Task: estimate the PET-OMat-S (machine-learned potential) result for Ag4CuAuBi2Te8 [I-4m2].
Answer: shear modulus (Hill average) 8.86 GPa, Young's modulus (Hill average) 24.60 GPa, elastic constant C11 40.63 GPa, elastic constant C12 37.15 GPa, elastic constant C13 29.03 GPa and elastic constant C33 62.99 GPa

Q: What does EAM (force field) give for TiPdPb intermetallic [F-43m, cubic]?
A: The shear modulus (Hill average) is 9.62 GPa, the Young's modulus (Hill average) is 27.90 GPa, the elastic constant C11 is 114.2 GPa, the elastic constant C12 is 80.61 GPa, the elastic constant C44 is 6.51 GPa and the Poisson's ratio (Hill average) is 0.449.

Q: What does PET-OMat-S (machine-learned potential) give for ZnIn3AsTe4 [P1, triclinic] (P1 ordered phase, 44% dissimilar pairs)?
A: The shear modulus (Hill average) is 15.60 GPa, the Young's modulus (Hill average) is 38.82 GPa, the highest zone-centre vibration of the computed cell is 214.3 cm⁻¹, the energy relative to the P1 order with 50% unlike pairs is 3.745 meV/atom, the Poisson's ratio (Hill average) is 0.244 and the longitudinal speed of sound in a polycrystal is 2.922 km/s.

Task: estimate the r²SCAN result for the zinc telluride ZnTe [R3m, rhombohedral].
Answer: shear modulus (Hill average) 24.94 GPa, Young's modulus (Hill average) 64.08 GPa, elastic constant C11 85.63 GPa, elastic constant C12 35.68 GPa and elastic constant C13 26.05 GPa
In the lab, ZnTe (F-43m) shows a shear modulus of 23.5 GPa and a Young's modulus of 61.1 GPa.